Calculated properties

bare TiN (100) substrate, surface N atom (bonded to 5 Ti, and to Si of the adsorbate; 0.3 Å above the adsorbate-free surface's top heavy atom) beside the adsorbed product of the step SiMe3(NHSiMe3) → SiMe3* + NHSiMe3*, coverage 0.86 per nm² by RPBE ΔSCF on r2SCAN+rVV10 geometries (remark: its lab check passed, but had no case like this; the program warned about the relaxation's electronic state; the product may have lower forms) -> N 1s BE (vs. EF, one-point calibration to experiment) 397.56 eV, ΔBE(N 1s) vs. the substrate peak 0.34 eV
HfO2 on (001)-oriented Si, Si atom (bonded to 1 H at 1.51 Å, 1 O at 1.67 Å and 2 Si at 2.34 to 2.37 Å; bonded to the added H; 0.5 Å into the Si from the interface) at an O vacancy with added 2 H (charge 0; at the interface) in a stack by HSE06 ΔSCF (remark: atoms' shifts narrowly missed their lab check; one small model of the interface; the frozen core made Si's shifts 12% too large in test molecules) -> Si 2p BE shift (zero at the mean line inside defect-free Si) 1.24 eV
amorphous Ga-Zn oxide (Ga:Zn = 2:1), O atom (bonded to 3 Ga; 3.04 Å from the defect) at an O vacancy holding two H (charge +2; as one H on metal and a hydroxyl; the missing O was bonded to 2 Ga and 1 Zn; nearest metals Ga at 1.7 Å, Zn at 2.0 Å, Ga at 2.5 Å, Zn at 2.9 Å and Ga at 3.1 Å) by HSE06 on r2SCAN geometries (remark: such values missed their lab check; a learned potential made the glass; includes a lasting rearrangement of the glass) -> ¹⁷O quadrupolar coupling constant C_Q 5.91 MHz
reaction Cu(Cp)* → Cu(cyclo[CCHCHCHCH])* + H* on Al/Cu-terminated θ-CuAl2(101) by optB88-vdW//rev-vdW-DF2 (remark: this method puts whole depositions too far uphill) -> energy of reaction with all species adsorbed separately 0.52 eV
gaseous Y(NH2)(NEtMe), name: amido(ethylmethylamido)yttrium by ωB97M-V//ωB97X-D3(BJ) (remark: not checked against measurements) -> adiabatic electron affinity (AEA) 0.73 eV
O-site N with added H close to the a-SiO2/a-InGaZnO4 interface, 1.3 Å into the amorphous InGaZnO4 from interface 1 by HSE06 (remark: one site in one model; the passivant doesn't stay bonded at the defect) -> net magnetic moment (spin only) in charge state +3 1 Bohr magnetons, Hirshfeld spin population of the most spin-polarized atom, N, charge state +3 0.52 Bohr magnetons
bare MgO (100) substrate, N atom (in a molecule with no bond to the surface; bonded to 2 C and Hf; one of 3 alike) of intact adsorbed HfCp(NMe2)3, coverage 0.71 per nm² by HSE06 ΔSCF on r2SCAN+rVV10 geometries (remark: its lab check passed, but had no case like this) -> N 1s binding energy (referenced to the vacuum level of the adsorbate-free surface, calibrated to one measured line) 402.98 eV
the aqueous cleavage of the Si-O bond of SiF3-OSiH3 (a cluster model of SiO2) by OH⁻, 2 further explicit waters, etchant at 1 mol/L, an alternative to the lowest path found, associative path by PBE0-D3(BJ)/SMD//B3LYP-D4 (remark: this method missed its lab check; rough, as a constrained structure stands in for a saddle) -> Gibbs free energy barrier at 25 °C (largest rise from the reactants or any preceding minimum) 69.9 kJ/mol
bare (0001)-oriented slab of hexagonal La2O3, Cl atom (bonded to 2 La of the surface) of reacted Si2Cl6 (split into Cl4Si2 (on La and O) and 2 × Cl (on La)), coverage 0.83 per nm² by r2SCAN ΔSCF on r2SCAN+rVV10 geometries (remark: not checked against measurements; other products may be lower; a little less sure, as it converged slowly) -> Cl 2p3/2 XPS chemical shift referenced to the Cl atom bonded to Si in the free Si2Cl6 molecule -4.30 eV, Cl 2p3/2 BE shift due to final-state effects, referenced to Cl bound to Si in Si2Cl6 vapor -1.34 eV
bare rutile TiO2(110), reaction Ti(dmae)2* + Hdmae(g) → Ti(dmae)3* + H* (on O) (dmae = 2-dimethylaminoethoxide) at a top Ti atom (originally bonded to 5 O), 1.15 nm² cell by ωB97M-V//r2SCAN+rVV10 (remark: not checked against measurements; a state may be metastable; crowded by its periodic images; sensitive to the slab's thickness) -> ligand uptake energy (negative = exothermic) -1.73 eV
low-cristobalite SiO2(101) with 4.9 single silanol groups per square nanometre, reaction O-Sb(OEt)2* + H2O + H2O → O-Sb(OH)(OEt)* + EtOH + H2O (co-reactant's ligand exchange; following O-H* + Sb(OEt)3 → O-Sb(OEt)2* + EtOH; the grafted Sb is bonded to one O of the surface), 1.63 nm² cell by transition-state theory on rev-vdW-DF2//r2SCAN+rVV10 (remark: r2SCAN+rVV10 missed its lab check on barriers; the products lie above the transition state) -> log k (base 10, s⁻¹) referenced to the adsorbed state, T = 100 °C 3.4, log k (base 10, s⁻¹) referenced to the adsorbed state, T = 200 °C 5.1, log k (base 10, s⁻¹) referenced to the adsorbed state, T = 300 °C 6.3, log k (base 10, s⁻¹) referenced to the adsorbed state, T = 400 °C 7.1
CO2 on aminated m-HfO2(001) (3.8 bridging NH2 and 3.8 bridging OH per nm²), coverage 0.95 per nm², reacted: CH2NO2 (with NH2 from the surface, on Hf) by rev-vdW-DF2//r2SCAN+rVV10 (remark: not checked against measurements; the surface is metastable, as it has a lower form; other products may be lower) -> energy change on reactive adsorption of the gas-phase molecule (negative if exothermic) -1.04 eV